crystal, space group, case, theory, remark, result
B3-type GaN with cation-site occupancies of 8.33% Sr and 8.33% Sn, -, "stress-free, one quasi-random Ga40Sr4Sn4N48 cell", HSE06 on r2SCAN+rVV10 geometries, not checked against measurements, "energy difference from the wurtzite phase, E − E_wurtzite 19.9 meV per formula unit"
3C-carborundum, F-43m, "Fe_{C}, neutral, Fe relaxed off the site, like an interstitial beside a vacancy, 1e20 defects/cm³", HSE06 (partly with r2SCAN force constants) + T-matrix and Boltzmann transport, "the same calculation in r2SCAN missed its lab check; from a small supercell, whose images affect the defect strongly", average rate of phonon scattering by defects at 2 THz 0.85 ns⁻¹; average rate of phonon scattering by defects at 3 THz 13 ns⁻¹; average rate of phonon scattering by defects at 4 THz 230 ns⁻¹; average rate of phonon scattering by defects at 6 THz 180 ns⁻¹; average rate of phonon scattering by defects at 8 THz 160 ns⁻¹; average rate of phonon scattering by defects at 12 THz 140 ns⁻¹
ordered Ge0.25Si0.75, P-4m2, "C_{i}, an ordered alloy", r2SCAN with HSE06 band edges, a lower state may be missing; this method missed its lab check on levels, ZPL position for electron capture by a center of charge +1 0.67 eV; E_rel (e⁻ capture at q = +1) 0.09 eV; mean energy of the phonons coupled to electron capture by a center of charge +1 55 meV; lower bound on the HR factor for electron capture at charge +1 1.6; classical CC-diagram barrier to nonradiative electron trapping by a defect of charge +1 0.93 eV; emission FWHM at 300 K for electron capture in charge state +1 0.19 eV
bare W(110), -, "full inhibitor layer of N,N-dimethylaniline (bound by PhNMe2 → C8H10N* + ½ H2), 1.48 nm² cell, 2.0 molecules per nm²", r2SCAN+rVV10, -, "mean surface-adsorbate C-W bond length 2.40 angstrom; mean surface-adsorbate N-W bond length 2.20 angstrom; mean Bader charge summed over the atoms of a molecule's largest adsorbed fragment -1.87 e; change in cell dipole moment relative to the uninhibited surface, positive with the positive end outward 1.83 e Å"
c-elemental silicon, -, "Pt_{i}, in its lowest form at each charge", HSE, -, "charge-state transition level (+/0) referenced to the VBM 0.03 eV; pressure coefficient of the (+1/0) transition level relative to the valence band maximum -7 meV/GPa; shift per unit pressure of the (+1/0) trap depth measured from the conduction band edge, EC − ET -11 meV/GPa"
Sc + Bi system (two neutral atoms in free space), -, "lowest electronic state found, head-on collision, by centre-of-mass energy", scalar-relativistic Hartree-Fock, not checked against measurements, distance of closest approach at 300 eV 0.908 angstrom; distance of closest approach at 1000 eV 0.654 angstrom; distance of closest approach at 3000 eV 0.4617 angstrom
AlF2I* on Al/Ir-terminated IrAl(110), -, -, rev-vdW-DF2, "this method missed its lab check on binding energies; a pose with a barely broken bond is lower; some starts fell apart, so it may be short-lived", adsorption free energy in the harmonic approximation at 200 °C and 10 Pa -1.28 eV; adsorption free energy in the harmonic approximation at 300 °C and 10 Pa -1.01 eV; adsorption free energy in the harmonic approximation at 400 °C and 10 Pa -0.74 eV
one Sr adatom on unsupported graphene with a tri-vacancy, -, -, r2SCAN+rVV10, not checked against measurements; the saddle is unconfirmed; assumes that the spin changes freely; leaving the opening costs more, penetration barrier through the sheet from the landing site 2.76 eV
"the aqueous conversion of [Ga(OH)2(H2O)4]⁺ (octahedral, singlet) to [Ga(OH)2(H2O)2]⁺ (tetrahedral, singlet)", -, balanced by liquid water, PBE0-D3(BJ)/SMD//B3LYP-D4 with no outer waters, not checked against measurements, standard Gibbs free energy change at 25 °C 4.1 kJ mol⁻¹
amorphous InGaZnO4 of low density (5.53 g/cm³), -, "In atom (with a share of the trapped electrons; neighbours O at 2.10, 2.11, 2.48 and 2.49 Å; H at 1.95 Å; nearest metal In at 2.77 Å; 1.43 Å from the defect) at an O vacancy holding one H (charge -1; as H on metal; the missing O was bonded to 2 In and 1 Ga; nearest metals In at 1.4 Å, In at 2.1 Å, Ga at 2.7 Å, Ga at 3.2 Å and Zn at 3.2 Å)", LAK on r2SCAN geometries, "such values missed their lab check, which had only other elements; a learned potential made the glass; it may ionize in a larger cell; metals trap two of the electrons, and in HSE06 such forms are almost never as stable as charge +1", ¹¹⁵In quadrupole coupling C_Q (eQV_zz/h) -295 MHz; asymmetry parameter of the nuclear quadrupole interaction 0.53
MgAu2Ga, P6_3/mmc, -, TASK, not checked against measurements, AFS (sum of spin-up and spin-down) 21.7 Å⁻²; Fermi velocity averaged over the Fermi surface 13.1 ×10⁵ m/s; Fermi-level DOS per atom 0.194 states/(eV atom)
Mg + Rh system (two neutral atoms in free space), -, "lowest electronic state found, classical scattering by the repulsive part of the potential, by centre-of-mass energy", scalar-relativistic r2SCAN, not checked against measurements, diffusion cross section at 100 eV 3.50 Å²; diffusion cross section at 300 eV 2.10 Å²; diffusion cross section at 1000 eV 1.04 Å²; diffusion cross section at 3000 eV 0.495 Å²